Simulation summary

RbCuMnN2 (#115), at 6 GPa / PBEsol / total magnetic moment per atom: 0.57 μB per atom
In3Al2BN6 (#157) / PBE (remark: doubtful) / average ε_∞: 7.300 / zero-frequency electronic refractive index (directional average): 2.702